Calculated properties

formula  symmetry  theory  density of states within about 0.2 eV of the Fermi level [states/eV per atom]
Hf$_3$MnIr$_2$  P4/mmm  mBEEF  0.405
BaCuSn$_3$  I4mm  PBEsol  0.273